With a mean-field microkinetic model on rev-vdW-DF2 (worse than guessing on published processes), we obtain for thermal ALD of Ir on Ir(111) from Ir(EtCp)(chd), then O3 (doses: 10 Pa for 2 s then 100 Pa for 10 s, with 5 s purges, chd: 1,3-cyclohexadiene) (remark: this model missed its lab check; the model has no sink for the precursor's carbon, so any that stays limits growth; saturation is unsure, as dense layers rebuild the surface; etching; that may be false, as this functional puts deposition too far uphill; etching may be this functional's error) a net GPC (Ir, 400 °C) of -0.18 atoms/nm².